Simulation summary

[GGA-PBEsol] SnHgMg₂S₃Te in Imm2 (remark: doubtful: the cell and its end members may not have kept one structure): ΔH_mix relative to Hg₂Mg₂S₃Te (P4mm) and Sn₂Mg₂S₃Te (P4mm) = 2.564 meV/atom